Simulation summary

Calculations on the Ge(GeH3)F2-H + H2O2 reaction (Ge–H oxidation, aqueous, Ge cluster model) (explicit solvation by 3 extra waters, 1 molar etchant, oxidation in more than one elementary step) with r²SCAN-D4/SMD//B3LYP-D4 (remark: this method missed its lab check; the change with temperature is unreliable; ωB97M-V's barriers for Ge and SiGe are far above those from measured etch rates) yield a log10 of the Eyring rate per bond in s⁻¹ (80 °C, 1 mol/L of etchant) of -1.7.
Calculations on hydrolysis of B(OH)2–NHSiH3 (a cluster mimicking SiBN) at the B–N bond promoted by H3PO4(aq) (3 additional explicit water molecules, 1 M etchant, associative mechanism) with r²SCAN-D4/SMD//B3LYP-D4 (remark: this method missed its lab check; the change with temperature is unreliable) yield a log10 of the Eyring rate per bond in s⁻¹ (80 °C, 1 mol/L of etchant) of 2.6 and a log10 of the Eyring rate per bond in s⁻¹ (160 °C, 1 mol/L of etchant) of 2.7.